Relaxed structures from a DFT study of interstitial Na at the Cd core of the Frank partial of interstitial type in CdTe (F-43m)

They can include metastable forms and reference structures, such as a clean host or a free molecule. Learned potentials proposed many of the starting structures, and made any amorphous part.

The defect in the dipole's cell (Cd312NaTe312, charge +1), relaxed in r2SCAN:
625
Lattice="24.1519 -24.6526 0.0031 23.9229 24.6526 -0.1369 0 0 18.5481" pbc="T T T"
Te 33.364 -8.489 -0.052
Cd 36.141 -7.926 -0.072
Cd 38.888 -4.644 -0.06
Te 28.061 -4.277 -0.054
Cd 30.797 -3.455 -0.066
Te 38.908 -1.813 -0.052
Te 33.558 3.237 -0.097
Te 25.315 3.313 -0.06
Cd 28.041 4.222 -0.066
Te 28.05 7.078 -0.083
Te 19.866 7.153 -0.062
Cd 22.591 8.018 -0.074
Cd 30.728 8.084 -0.094
Cd 38.495 9.258 -0.118
Te 22.673 10.871 -0.089
Te 30.767 10.957 -0.104
Te 14.638 11.666 -0.059
Cd 25.369 11.791 -0.096
Cd 17.412 12.223 -0.073
Cd 33.295 12.305 -0.109
Te 25.416 14.633 -0.112
Te 17.38 15.06 -0.088
Cd 28.08 15.618 -0.113
Te 28.081 18.456 -0.125
Cd 27.953 -18.435 -0.02
Te 20.019 -15.692 -0.012
Te 27.944 -15.618 -0.022
Cd 30.634 -14.764 -0.021
Cd 22.655 -14.651 -0.021
Te 14.683 -12.553 0.024
Te 30.638 -11.947 -0.031
Te 22.63 -11.823 -0.02
Cd 17.244 -11.268 0.001
Cd 33.407 -11.341 -0.039
Cd 25.3 -10.855 -0.031
Te 9.505 -9.511 0.018
Te 17.349 -8.422 0.001
Cd 12.048 -8.181 0.038
Te 25.317 -8.017 -0.036
Cd 19.92 -7.165 -0.02
Cd 28.019 -7.125 -0.046
Cd 6.77 -5.117 0.03
Te 19.948 -4.304 -0.02
Cd 22.62 -3.305 -0.036
Te 6.731 -2.297 0.011
Cd 4.072 -1.401 -0.003
Te 22.605 -0.447 -0.043
Cd 17.046 0.319 -0.03
Cd 25.324 0.461 -0.046
Te 17.021 3.336 0.018
Cd 19.746 4.267 -0.038
Te 11.869 8.572 0.025
Cd 14.706 8.793 -0.035
Te 12.222 -5.355 0.064
Cd 11.837 5.815 0.304
Cd 37.176 -0.624 1.991
Te 8.118 1.547 2.018
Cd 13.672 -1.044 2.1
Cd 45.584 2.407 2.142
Te 40.232 -5.731 2.201
Cd 43.008 -5.166 2.201
Te 15.997 -4.689 2.241
Te 43.203 -2.358 2.174
Cd 8.077 -1.25 2.237
Cd 40.648 -1.293 2.157
Te 34.43 -1.144 2.213
Te 40.754 1.498 2.184
Cd 5.419 2.388 2.187
Te 29.463 3.286 2.247
Te 12.872 4.119 2.238
Cd 32.172 4.24 2.233
Te 37.465 4.591 2.204
Cd 40.056 5.798 2.178
Te 23.963 7.082 2.244
Te 32.125 7.144 2.215
Cd 26.67 8.011 2.232
Cd 34.585 8.637 2.181
Te 26.729 10.861 2.22
Te 18.639 11.1 2.243
Te 34.7 11.485 2.195
Cd 21.373 11.872 2.231
Cd 29.397 11.876 2.211
Te 21.408 14.71 2.214
Te 29.456 14.729 2.202
Cd 24.103 15.598 2.208
Cd 32.042 15.94 2.204
Cd 16.072 16.089 2.219
Te 24.11 18.431 2.188
Cd 26.766 19.405 2.193
Cd 24.155 23.221 2.176
Te 24.281 -23.261 2.278
Te 21.405 -19.439 2.303
Cd 24.035 -18.43 2.302
Te 16.031 -16.049 2.336
Te 31.938 -15.752 2.287
Te 23.968 -15.607 2.301
Cd 18.631 -14.888 2.318
Cd 26.626 -14.656 2.293
Te 34.693 -12.341 2.307
Te 18.654 -12.061 2.317
Cd 13.289 -11.772 2.346
Te 26.611 -11.83 2.292
Cd 29.311 -10.987 2.288
Cd 21.266 -10.921 2.3
Te 37.424 -9.025 2.251
Te 29.298 -8.155 2.279
Te 21.297 -8.076 2.296
Cd 15.934 -7.547 2.286
Cd 32.046 -7.48 2.271
Cd 23.966 -7.082 2.287
Te 8.227 -5.883 2.321
Te 32.002 -4.621 2.261
Te 24.004 -4.232 2.277
Cd 34.775 -4.064 2.253
Cd 18.546 -3.394 2.299
Cd 26.708 -3.321 2.27
Te 2.865 -2.412 2.333
Te 18.496 -0.507 2.293
Te 26.738 -0.466 2.264
Cd 29.466 0.42 2.271
Cd 21.195 0.48 2.27
Te 21.167 3.343 2.277
Cd 23.906 4.229 2.261
Cd 15.657 4.602 2.261
Te 5.071 5.198 2.28
Cd 7.715 6.093 2.285
Te 15.844 7.523 2.271
Cd 18.595 8.238 2.256
Cd 13.346 12.758 2.258
Te 13.424 -8.935 2.372
Cd 10.801 -4.618 2.378
Cd 10.549 9.487 2.375
Te 10.885 -1.78 2.481
Cd 37.982 1.914 2.549
Te 39.016 -1.959 4.408
Cd 11.792 5.482 4.446
Cd 38.913 -4.777 4.524
Cd 44.449 -1.415 4.512
Te 4.061 1.431 4.492
Te 44.489 1.391 4.519
Cd 9.004 2.355 4.549
Te 41.442 5.138 4.53
Te 28.055 7.082 4.547
Te 35.973 7.897 4.522
Cd 30.734 8.088 4.526
Cd 38.493 9.265 4.519
Te 22.678 10.871 4.549
Te 30.77 10.96 4.526
Cd 25.374 11.794 4.537
Cd 33.306 12.294 4.513
Te 25.427 14.638 4.524
Te 17.361 15.032 4.532
Cd 28.093 15.628 4.519
Cd 20.117 15.699 4.535
Te 20.141 18.521 4.52
Te 28.112 18.468 4.501
Cd 22.83 19.404 4.516
Te 22.913 22.232 4.505
Cd 25.571 -22.244 4.557
Te 25.319 -19.423 4.615
Cd 20.144 -18.489 4.641
Cd 27.957 -18.453 4.603
Te 20.032 -15.686 4.64
Te 27.934 -15.633 4.606
Cd 30.62 -14.778 4.589
Cd 22.665 -14.642 4.625
Te 30.629 -11.96 4.605
Te 22.632 -11.815 4.624
Cd 33.391 -11.328 4.629
Cd 17.244 -11.234 4.625
Cd 25.302 -10.851 4.614
Te 33.352 -8.489 4.6
Te 17.33 -8.388 4.607
Te 25.318 -8.013 4.609
Cd 36.137 -7.957 4.582
Cd 19.918 -7.174 4.615
Cd 28.021 -7.121 4.602
Cd 6.802 -5.088 4.616
Te 36.084 -5.08 4.587
Te 19.957 -4.313 4.599
Te 28.062 -4.271 4.595
Cd 14.686 -3.948 4.636
Cd 30.799 -3.451 4.581
Cd 22.626 -3.303 4.594
Te 6.855 -2.258 4.582
Cd 4.173 -1.389 4.624
Te 30.833 -0.562 4.603
Te 22.614 -0.446 4.58
Cd 33.571 0.334 4.566
Cd 17.101 0.418 4.62
Cd 25.331 0.461 4.576
Cd 41.9 2.383 4.568
Te 25.323 3.314 4.576
Te 33.612 3.286 4.553
Te 16.975 3.375 4.58
Cd 28.048 4.226 4.56
Cd 19.728 4.267 4.586
Cd 35.935 5.023 4.551
Te 8.989 5.161 4.609
Te 19.864 7.152 4.576
Cd 22.591 8.017 4.562
Te 11.849 8.326 4.627
Cd 14.654 8.754 4.573
Te 14.6 11.622 4.578
Cd 17.376 12.192 4.555
Te 14.697 -12.547 4.655
Te 9.507 -9.516 4.659
Cd 12.024 -8.136 4.687
Te 14.594 -1.089 4.685
Te 12.137 -5.302 4.764
Cd 37.231 0.383 4.876
Te 11.747 1.758 4.947
Cd 11.57 -1.102 5.104
Te 40.23 -5.778 6.83
Cd 42.996 -5.157 6.837
Te 43.12 -2.347 6.804
Cd 40.517 -1.337 6.755
Te 7.714 1.387 6.815
Cd 45.706 2.41 6.832
Cd 34.565 8.665 6.838
Te 34.691 11.508 6.842
Cd 29.397 11.877 6.841
Te 29.449 14.729 6.84
Cd 24.108 15.593 6.844
Cd 32.028 15.952 6.83
Te 24.132 18.427 6.83
Cd 26.793 19.405 6.823
Cd 24.192 23.233 6.809
Te 24.401 -23.247 6.927
Te 29.222 -19.41 6.935
Cd 24.054 -18.425 6.938
Te 31.918 -15.717 6.922
Te 23.985 -15.602 6.941
Cd 26.647 -14.652 6.931
Te 34.695 -12.398 6.925
Te 26.626 -11.823 6.931
Cd 29.325 -10.968 6.923
Cd 21.265 -10.913 6.944
Te 37.42 -9.051 6.9
Te 21.292 -8.069 6.938
Te 29.329 -8.131 6.919
Cd 32.074 -7.414 6.916
Cd 23.961 -7.076 6.927
Te 16.084 -4.755 6.94
Te 32.069 -4.549 6.901
Te 23.995 -4.227 6.92
Cd 34.845 -3.955 6.925
Cd 18.594 -3.377 6.918
Cd 26.7 -3.318 6.913
Te 2.904 -2.409 6.934
Te 18.54 -0.498 6.916
Te 26.715 -0.463 6.906
Cd 29.433 0.429 6.901
Cd 21.224 0.488 6.897
Te 40.65 1.45 6.878
Cd 37.874 2.023 6.947
Cd 5.11 2.433 6.897
Te 29.457 3.294 6.88
Te 21.158 3.351 6.903
Cd 23.898 4.233 6.887
Cd 32.16 4.264 6.853
Te 37.442 4.74 6.935
Cd 40.073 5.849 6.873
Cd 7.729 6.144 6.917
Te 23.965 7.085 6.879
Te 32.113 7.162 6.852
Te 15.822 7.512 6.907
Cd 26.671 8.015 6.861
Cd 18.591 8.237 6.892
Cd 10.549 9.411 6.92
Te 26.728 10.863 6.856
Te 18.631 11.097 6.875
Cd 21.369 11.866 6.867
Cd 13.339 12.737 6.904
Te 21.41 14.706 6.854
Cd 16.073 16.047 6.855
Te 21.431 -19.445 6.963
Te 16.031 -16.008 6.986
Cd 18.634 -14.859 6.954
Te 18.646 -12.034 6.95
Cd 13.291 -11.779 6.968
Te 13.435 -8.946 6.985
Cd 15.964 -7.606 6.956
Te 8.166 -5.871 6.965
Cd 8.092 -1.428 6.971
Te 34.713 -1.012 6.954
Cd 15.918 4.559 6.968
Cd 10.692 -4.537 7.093
Te 12.994 4.741 7.101
Te 10.765 -1.77 7.616
Te 12.055 2.152 7.651
Cd 36.924 -0.158 8.556
Te 14.532 -0.909 8.824
Cd 9.26 2.515 8.816
Te 39.01 -2.026 9.048
Cd 38.884 -4.838 9.14
Cd 44.43 -1.431 9.122
Te 44.48 1.379 9.146
Cd 22.837 19.411 9.144
Te 22.907 22.239 9.12
Te 30.63 -11.952 9.247
Cd 33.398 -11.355 9.243
Cd 25.305 -10.85 9.249
Te 33.348 -8.501 9.231
Te 25.325 -8.011 9.243
Cd 36.127 -7.976 9.226
Cd 28.026 -7.115 9.237
Te 36.068 -5.095 9.238
Te 28.076 -4.265 9.229
Cd 14.654 -3.755 9.162
Cd 30.815 -3.448 9.226
Cd 22.62 -3.303 9.243
Te 30.79 -0.555 9.242
Te 22.597 -0.445 9.229
Cd 17.046 0.322 9.24
Cd 33.472 0.376 9.208
Cd 25.312 0.466 9.222
Te 25.309 3.318 9.207
Te 33.565 3.326 9.195
Cd 28.032 4.233 9.189
Cd 19.746 4.271 9.233
Te 41.455 5.071 9.183
Te 9.072 5.255 9.224
Te 28.043 7.087 9.183
Te 19.865 7.157 9.212
Cd 22.592 8.02 9.196
Te 35.946 7.956 9.199
Cd 30.716 8.099 9.163
Cd 14.704 8.786 9.241
Cd 38.486 9.304 9.163
Te 22.674 10.873 9.189
Te 30.764 10.969 9.163
Te 14.638 11.657 9.22
Cd 25.371 11.79 9.175
Cd 17.414 12.211 9.201
Cd 33.289 12.321 9.151
Te 25.417 14.633 9.168
Te 17.379 15.046 9.179
Cd 28.083 15.615 9.161
Cd 20.131 15.721 9.172
Te 20.141 18.543 9.158
Te 28.084 18.453 9.156
Cd 25.53 -22.225 9.299
Te 25.318 -19.407 9.267
Cd 20.137 -18.499 9.288
Cd 27.955 -18.436 9.258
Te 20.026 -15.696 9.27
Te 27.942 -15.619 9.258
Cd 30.631 -14.769 9.258
Cd 22.661 -14.651 9.259
Te 14.678 -12.516 9.306
Te 22.636 -11.822 9.258
Cd 17.248 -11.253 9.282
Te 9.503 -9.496 9.286
Te 17.349 -8.41 9.278
Cd 12.047 -8.172 9.307
Cd 19.923 -7.16 9.26
Te 12.22 -5.347 9.335
Cd 6.776 -5.123 9.303
Te 19.948 -4.299 9.256
Te 6.735 -2.302 9.293
Cd 4.076 -1.406 9.293
Te 3.999 1.415 9.26
Cd 41.868 2.289 9.254
Te 17.021 3.338 9.29
Cd 35.838 5.119 9.251
Te 11.867 8.564 9.301
Cd 11.836 5.807 9.577
Cd 37.862 2.011 10.031
Te 8.139 1.545 11.297
Te 43.086 -2.323 11.43
Cd 40.464 -1.36 11.386
Cd 13.68 -1.042 11.376
Te 40.332 1.43 11.433
Te 37.426 -9.037 11.545
Cd 32.108 -7.361 11.542
Te 40.219 -5.772 11.472
Cd 42.981 -5.137 11.471
Te 15.994 -4.683 11.515
Te 32.132 -4.489 11.539
Cd 34.905 -3.8 11.538
Cd 26.711 -3.321 11.549
Cd 8.086 -1.253 11.514
Te 34.949 -0.864 11.482
Te 26.705 -0.465 11.541
Cd 29.412 0.447 11.546
Cd 21.187 0.484 11.541
Cd 5.445 2.393 11.47
Cd 45.603 2.404 11.502
Te 21.163 3.346 11.55
Te 29.429 3.307 11.517
Te 12.874 4.117 11.514
Cd 23.902 4.233 11.531
Cd 32.124 4.283 11.507
Te 37.417 4.426 11.549
Cd 15.659 4.602 11.535
Cd 39.961 5.764 11.459
Te 23.961 7.084 11.517
Te 32.089 7.181 11.494
Te 15.848 7.523 11.547
Cd 26.667 8.015 11.504
Cd 18.598 8.244 11.533
Cd 34.507 8.723 11.492
Te 26.73 10.863 11.494
Te 18.639 11.107 11.526
Te 34.67 11.553 11.49
Cd 21.373 11.877 11.509
Cd 29.398 11.877 11.486
Cd 13.345 12.747 11.539
Te 21.404 14.717 11.498
Te 29.459 14.73 11.477
Cd 24.102 15.6 11.487
Cd 32.045 15.941 11.479
Cd 16.081 16.055 11.499
Te 24.106 18.434 11.478
Cd 26.766 19.403 11.473
Cd 24.129 23.214 11.469
Te 24.29 -23.265 11.596
Te 21.434 -19.442 11.607
Cd 24.057 -18.413 11.59
Te 16.012 -16.078 11.599
Te 31.941 -15.749 11.564
Te 23.98 -15.591 11.583
Cd 18.614 -14.906 11.59
Cd 26.638 -14.63 11.57
Te 34.692 -12.343 11.586
Te 18.651 -12.075 11.592
Te 26.638 -11.801 11.569
Cd 13.278 -11.746 11.625
Cd 21.263 -10.928 11.576
Cd 29.338 -10.931 11.562
Te 13.417 -8.913 11.65
Te 21.299 -8.082 11.573
Te 29.359 -8.095 11.554
Cd 15.932 -7.538 11.563
Cd 23.968 -7.084 11.565
Te 8.232 -5.881 11.597
Te 24.007 -4.234 11.554
Cd 18.544 -3.39 11.574
Te 2.845 -2.413 11.618
Te 18.491 -0.504 11.566
Te 5.08 5.201 11.557
Cd 7.723 6.096 11.559
Cd 10.806 -4.616 11.655
Cd 10.551 9.485 11.651
Te 10.893 -1.778 11.76
Cd 37.003 -0.176 13.411
Cd 11.799 5.484 13.721
Cd 25.607 -22.231 13.847
Cd 38.886 -4.852 13.802
Te 39.079 -2.046 13.761
Cd 44.34 -1.422 13.786
Te 30.817 -0.547 13.84
Cd 33.541 0.288 13.825
Te 4.086 1.432 13.772
Te 44.277 1.392 13.762
Cd 41.643 2.32 13.794
Cd 9.023 2.358 13.827
Te 33.546 3.301 13.808
Cd 28.028 4.236 13.842
Te 41.404 5.106 13.782
Te 28.04 7.089 13.827
Te 35.964 7.938 13.78
Cd 22.594 8.018 13.839
Cd 30.714 8.098 13.824
Cd 14.661 8.756 13.849
Cd 38.516 9.288 13.782
Te 22.681 10.871 13.824
Te 30.76 10.968 13.811
Cd 25.377 11.794 13.814
Cd 17.379 12.207 13.84
Cd 33.285 12.321 13.823
Te 25.43 14.638 13.8
Te 17.353 15.049 13.839
Cd 28.096 15.627 13.795
Cd 20.106 15.722 13.811
Te 20.109 18.549 13.798
Te 28.117 18.467 13.778
Cd 22.804 19.419 13.792
Te 22.824 22.252 13.777
Te 25.345 -19.412 13.894
Cd 20.112 -18.507 13.914
Cd 27.98 -18.435 13.88
Te 20.014 -15.703 13.912
Te 27.944 -15.616 13.881
Cd 30.628 -14.757 13.863
Cd 22.648 -14.649 13.9
Te 14.692 -12.534 13.926
Te 30.636 -11.938 13.878
Te 22.633 -11.819 13.898
Cd 33.394 -11.3 13.899
Cd 17.247 -11.234 13.897
Cd 25.304 -10.849 13.89
Te 9.499 -9.495 13.948
Te 33.351 -8.456 13.872
Te 17.328 -8.389 13.88
Te 25.333 -8.01 13.883
Cd 36.126 -7.923 13.852
Cd 19.916 -7.177 13.888
Cd 28.036 -7.113 13.877
Cd 6.808 -5.089 13.892
Te 36.063 -5.033 13.859
Te 19.953 -4.316 13.872
Te 28.084 -4.262 13.867
Cd 14.688 -3.947 13.913
Cd 30.82 -3.435 13.858
Cd 22.621 -3.307 13.866
Te 6.857 -2.259 13.856
Cd 4.177 -1.389 13.895
Te 22.594 -0.45 13.853
Cd 17.104 0.421 13.897
Cd 25.302 0.465 13.851
Cd 37.656 2.353 13.945
Te 25.308 3.316 13.851
Te 16.977 3.378 13.856
Cd 19.73 4.269 13.862
Cd 35.762 5.14 13.901
Te 8.996 5.164 13.884
Te 19.867 7.154 13.852
Te 11.856 8.329 13.902
Te 14.606 11.623 13.857
Cd 12.022 -8.13 13.973
Te 12.138 -5.298 14.043
Te 14.601 -1.088 13.962
Te 11.764 1.761 14.231
Cd 11.579 -1.099 14.383
Cd 45.635 2.39 16.019
Cd 42.952 -5.142 16.116
Te 43.053 -2.322 16.129
Cd 40.487 -1.236 16.082
Te 34.991 -0.784 16.087
Cd 29.408 0.431 16.147
Te 7.73 1.388 16.09
Te 40.249 1.516 16.083
Cd 32.144 4.248 16.142
Te 37.408 4.335 16.089
Cd 39.897 5.747 16.079
Te 32.11 7.153 16.131
Cd 34.562 8.651 16.133
Te 26.726 10.861 16.135
Te 34.691 11.493 16.124
Cd 21.372 11.872 16.139
Cd 29.393 11.876 16.131
Te 21.409 14.712 16.12
Te 29.448 14.728 16.119
Cd 24.107 15.6 16.114
Cd 32.023 15.959 16.124
Te 24.125 18.435 16.094
Cd 26.787 19.409 16.09
Cd 24.172 23.238 16.051
Te 24.344 -23.241 16.161
Te 21.435 -19.452 16.213
Te 29.236 -19.402 16.211
Cd 24.054 -18.419 16.204
Te 15.997 -16.088 16.239
Te 31.926 -15.707 16.192
Te 23.987 -15.596 16.211
Cd 18.594 -14.902 16.224
Cd 26.649 -14.638 16.205
Te 34.701 -12.384 16.19
Te 18.633 -12.068 16.218
Te 26.643 -11.807 16.204
Cd 21.249 -10.93 16.214
Cd 29.343 -10.934 16.2
Te 37.42 -9.032 16.161
Te 21.287 -8.083 16.208
Te 29.371 -8.094 16.193
Cd 15.963 -7.611 16.23
Cd 32.117 -7.334 16.194
Cd 23.956 -7.084 16.195
Te 8.167 -5.866 16.246
Te 40.184 -5.721 16.172
Te 16.084 -4.761 16.215
Te 32.152 -4.463 16.174
Te 23.991 -4.234 16.189
Cd 34.917 -3.713 16.165
Cd 18.592 -3.379 16.193
Cd 26.696 -3.323 16.179
Te 2.885 -2.404 16.192
Cd 8.099 -1.43 16.242
Te 18.538 -0.5 16.193
Te 26.696 -0.469 16.167
Cd 21.222 0.487 16.18
Cd 5.133 2.443 16.172
Te 21.158 3.349 16.181
Te 29.438 3.294 16.154
Cd 23.897 4.231 16.171
Cd 15.922 4.561 16.245
Cd 7.742 6.154 16.191
Te 23.964 7.083 16.158
Te 15.826 7.515 16.184
Cd 26.669 8.013 16.15
Cd 18.595 8.241 16.168
Cd 10.556 9.424 16.19
Te 18.635 11.102 16.154
Cd 13.344 12.754 16.173
Cd 16.066 16.098 16.161
Cd 13.29 -11.789 16.251
Te 13.435 -8.956 16.263
Cd 10.695 -4.536 16.374
Te 12.998 4.748 16.379
Te 10.771 -1.769 16.893
Te 12.065 2.159 16.936
Na 37.417 0.951 17.1
Te 14.533 -0.914 18.099
Cd 9.266 2.518 18.096
Te 44.407 1.403 18.345
Cd 41.785 2.351 18.261
Cd 14.655 -3.76 18.439
Cd 44.456 -1.401 18.392
Cd 33.507 0.226 18.351
Cd 35.859 4.954 18.425
Te 41.42 5.125 18.37
Te 35.994 7.819 18.415
Cd 20.135 15.724 18.44
Te 20.14 18.545 18.412
Cd 22.833 19.419 18.41
Te 22.921 22.248 18.38
Cd 25.508 -22.228 18.523
Te 25.315 -19.407 18.53
Cd 20.12 -18.496 18.521
Te 36.077 -5.044 18.456
Te 30.773 -0.57 18.455
Te 3.982 1.419 18.512
Te 9.074 5.258 18.501
